Sr2Ca3IrPd (P-1, no. 2) | WC (remark: doubtful: it includes the strain energy of another functional's geometry) | energy of mixing from Sr2Ca3Ir2 and Sr2Ca3Pd2 in the C2/m structure -11.15 meV/atom